Computed values

r²SCAN+U gives MgTiO<sub>2</sub> in C2 a formation enthalpy of -2.73 eV per atom. DFT-r2SCAN predicts that Y<sub>3</sub>Ge in P2<sub>1</sub>/m (remark: the magnetic order is undecided) has a net magnetization of 0.00 μ_B/atom. r²SCAN+rVV10 predicts that Bi2GeS5 in R-3m has a formation enthalpy of -0.25 eV per atom. DFT-r2SCAN gives ScAl<sub>3</sub>O<sub>6</sub> in R3 a V/N of 9.2 Å^3/atom. DFT-r2SCAN predicts that Y2AgCuO4 in I4/mmm has a net magnetization of 0.00 μ_B/atom. r²SCAN+rVV10 predicts that AgCo2InTe6 in P1 (remark: the magnetic order is undecided) has a largest atom-resolved magnetic moment of 1.40 μ_B, a spontaneous magnetization of 0.09 T, an abs(P(E<sub>F</sub>)) of 99 % and an energy by which FM order is favored over the best competing order of 0.0 meV per magnetic atom. DFT-r2SCAN gives Ta<sub>2</sub>Ni<sub>3</sub>CuGa<sub>2</sub> in Pn-3m a density ρ of 11.68 g/cc, a formation energy with respect to competing phases of 83 meV per atom, a cohesive energy of 5.20 eV per atom and a DOS at the Fermi level of 0.37 per eV per atom. r²SCAN+U predicts that Ba<sub>3</sub>Ni<sub>2</sub>O<sub>5</sub> in P4/nmm has a net magnetization of 0.00 μ_B/atom. DFT-r2SCAN predicts that NaNbTe2 in R-3m has a density ρ of 5.66 g/cc, a formation energy with respect to competing phases of 126 meV per atom, a cohesive energy of 3.66 eV per atom and a DOS at the Fermi level of 0.38 per eV per atom. DFT-r2SCAN predicts that AuF₆Y in P4/mmm has a net magnetization of 0.00 μ_B/atom. DFT-r2SCAN gives Cr<sub>2</sub>MnGe in Pmmn a density ρ of 6.69 g/cc, a formation energy with respect to competing phases of 30 meV per atom, a cohesive energy of 3.57 eV per atom and a DOS at the Fermi level of 0.40 per eV per atom. DFT-r2SCAN predicts that MgFe2Ni3Sb3 in P63mc (remark: the magnetic order is undecided) has a largest atom-resolved magnetic moment of 3.22 μ_B, a spontaneous magnetization of 0.58 T and an abs(P(E<sub>F</sub>)) of 22 %.